Calculated properties

We ran ωB97M-V/SMD//B3LYP-D4 on silicon nitride Si-N scission by OH⁻ with N(CH3)4⁺ (aqueous, cluster model Si(NH2)3-NHSiH3) (associative mechanism, 3 additional explicit waters, preformed etchant complex at 1 mol/L) (remark: this method missed its lab check; the change with temperature is unreliable; ωB97M-V's Si-N barriers are far below those from measured etch rates) and found that its Gibbs free energy of activation ΔG‡ at 80 °C for the greatest climb from the reactants or any previously reached minimum is 82.8 kJ/mol and its log10 of the Eyring rate constant per bond (s⁻¹) at 80 °C and 1 M preassociated etchant is 0.6. We ran transition-state theory on optB88-vdW//r²SCAN+rVV10 on the reaction [C4H10O3Si]H* + MoCl5 → [C4H10O3Si]MoCl4* + HCl at a full inhibitor layer of butyltrihydroxysilane (bound by Si(nBu)(OH)3 → SiC4H11O3* + ½ H2; 5.4 per nm²), less one molecule per cell, on bare W(110) surface (surface cell area 1.48 nm², p = 10 Pa) (remark: not checked against measurements; an unconfirmed saddle; each molecule is taken to wait as the bound ion; the adsorbed precursor is ionized, so this holds only at about one per cell; the reference layer relaxed to a lower form; with estimated vibrations) and found that its Arrhenius parameter Ea for the rate constant from the adsorbed state at 400 °C is 1.25 eV and its log k (base 10, k in s⁻¹) for the surface reaction from the adsorbed state at 400 °C is 2.0. When substitutional Rh on the Mo site in freestanding 2H-MoS2 monolayer is calculated with rev-vdW-DF2 (remark: a lower bound, as the guest's own compounds aren't counted; not checked against measurements), the formation energy of the neutral defect under Mo-rich conditions, with μ_Rh referenced to fcc Rh is 4.01 eV and the formation energy of the neutral defect under S-rich conditions, with μ_Rh referenced to fcc Rh is 1.33 eV. We ran r²SCAN + spin-orbit coupling + Boltzmann transport with a constant mean free path on orthorhombic YIrGe2 [Immm, orthorhombic] (crystal structure from r²SCAN, cell edges a, b, c in order of increasing length) (remark: the same calculation in r2SCAN missed its lab check; so anisotropic that a polycrystal's value can lie far from the mean) and found that its low-field Hall coefficient R0 for H ∥ a at T = 295 K is -24.1 ×10⁻¹⁰ m³/C, its normal Hall coefficient at 295 K (low field along b, negative for n-type conduction) is 5.41 ×10⁻¹⁰ m³/C, its normal Hall coefficient at 295 K in a weak magnetic field parallel to c (negative for n-type conduction) is 5.00 ×10⁻¹⁰ m³/C and its orientationally averaged weak-field ordinary Hall coefficient at 295 K is -4.57 ×10⁻¹⁰ m³/C. When a C atom (in C3H5O2; bonded to 2 H and 2 C) of reacted EtCOOH (split into C3H5O2 (on Hf) and H (on O)) on hydroxylated (-111) surface of monoclinic HfO2 with 2.3 terminal and 2.3 bridging OH groups per nm² (adsorbed at a surface density of 0.76 × 10¹⁴ per cm²) is calculated with r²SCAN ΔSCF on r²SCAN+rVV10 geometries (remark: its lab check passed, but had no case like this; other products may be lower), the carbon 1s ionisation energy referred to the adsorbate-free surface's vacuum level after calibration against a single measured line is 290.59 eV. When the reaction Al(dmae)* + F* + Hdmae(g) → Al(dmae)2* + HF(g) (dmae = 2-dimethylaminoethoxide) at a top Al atom (originally bonded to 6 F) on α-AlF3(01-12) at its sixfold site (1.92 nm² cell) is calculated with RPBE//r²SCAN+rVV10 (remark: not checked against measurements; crowded by its periodic images), the ligand uptake energy (negative = exothermic) is 1.33 eV. When the jump of one matrix silicon atom into an adjacent vacant silicon site in cubic ruthenium monosilicide [Pm-3m, cubic] (jump distance 2.91 Å, fractional displacement (1, 0, 0)) is calculated with RPBE (remark: not checked against measurements), the migration barrier is 1.75 eV. When the reaction MoO2Cl2 → MoO2Cl2* (between the inhibitors) at a full inhibitor layer of butylamine (bound by BuNH2 → C4H10N* + ½ H2; 5.6 per nm²) on bare TiN(100) (1.78 nm² cell) is calculated with r²SCAN+rVV10 (remark: not checked against measurements; the top may be a constrained point on the way into the layer), the ΔETS (vs. separated reactants) is -0.45 eV and the ΔE‡ (from the adsorbed state) is 0.21 eV. When TiCl4 on the clean TiO2-terminated tetragonal SrTiO3(001) surface (adsorbed as the whole molecule, 0.83 per square nanometre) is calculated with r²SCAN+rVV10 (remark: partly dissociated, with a bond stretched by over 18%; the real surface's reconstruction is left out; at best metastable, as a reacted form is lower in r2SCAN+rVV10; a bond of the surface opens), the total Bader charge summed over the adsorbate atoms, net of nuclear charge is -0.24 e and the adsorption-induced vacuum level shift is 1.58 eV. When the reaction HI* → H* + I* on Al/Ni-terminated NiAl(110) is calculated with harmonic transition-state theory on RPBE//rev-vdW-DF2 (remark: no saddle, as the path falls straight to the products), the log10 of the forward rate coefficient in s⁻¹ at 200 °C is 11.9, the log10 of the forward rate coefficient in s⁻¹ at 300 °C is 12.0, the log10 of the forward rate coefficient in s⁻¹ at 400 °C is 12.0, the log10 of the site-normalized backward rate constant in s⁻¹ at unit coverages, 300 °C is 2.1 and the log10 of the reactive sticking probability at 300 °C is -2.3. We ran DD-RSH-CAM on C on Hf's site in HfZrO4 [P21] (an ordered alloy) and found that its nearest-neighbour C–O distance, charge state +4 is 1.26 Å, its Δr(C) from the lattice site, q = +4 is 1.33 Å, its nearest-neighbour C–O distance, charge state +3 is 1.26 Å, its Δr(C) from the lattice site, q = +3 is 1.30 Å, its nearest-neighbour C–O distance, charge state +2 is 1.26 Å and its Δr(C) from the lattice site, q = +2 is 1.31 Å. We ran ωB97M-V/C-PCM//B3LYP-D4 on the aqueous cleavage of the Si-N bond of SiH3-NHSiH3 (a cluster model of hydrogen-rich nitride or polysilazane) by water (3 further explicit waters, in pure water, associative path) (remark: this method missed its lab check; the change with temperature is unreliable; ωB97M-V's Si-N barriers are far below those from measured etch rates) and found that its log10(k_Eyring/s⁻¹) per bond at 80 °C in pure water is -3.6 and its log10(k_Eyring/s⁻¹) per bond at 160 °C in pure water is -2.0. We ran one-shot HSE06 on r²SCAN+rVV10 orbitals and geometries on a free-standing (110) film of 3 cation layers cut from rutile (P42/mnm) SnO2 (bare) (remark: not checked against measurements; the k-mesh can miss a band edge) and found that its IP (average of both sides) is 8.41 eV. We ran r²SCAN ΔSCF on r²SCAN+rVV10 geometries on a Cl atom (bonded to Si; Cl-Si 2.09 Å) of intact adsorbed Si2Cl6 on bare C54-TiSi2(001) (coverage 0.64 per nm²) (remark: its lab check passed, but had no case like this; the thin slab distorts; the surface is metastable, as it has a lower form; partly dissociated, with a bond stretched by over 18%; at best metastable, as a reacted form is lower; a bond of the surface opens) and found that its Cl 2p3/2 core-level binding energy relative to EF (calibrated against one experimental peak) is 199.12 eV. We ran harmonic transition-state theory on r²SCAN+rVV10//rev-vdW-DF2 on the reaction of adsorbed TiF4 with adsorbed AlI2 to give adsorbed AlFI2 and adsorbed TiF3 on Al-terminated γ-TiAl(110) (remark: the same calculation in rev-vdW-DF2 missed its lab check on barriers; the energy of spin polarization is rev-vdW-DF2's; the slab's lower magnetic state isn't used) and found that its log10 of the site-normalized backward rate constant in s⁻¹ at unit coverages, 300 °C is 12.3. When an O atom (bonded to 1 Ga and 2 Zn at 1.88 to 1.91 Å) in non-crystalline In–Ga–Zn oxide with [In]:[Ga]:[Zn] = 2:1:1 (undefected host, quenched structure no. 5) is calculated with LAK on r²SCAN geometries (remark: such values missed their lab check; a learned potential made the glass), the ¹⁷O quadrupole coupling constant (C_Q) is 4.48 MHz.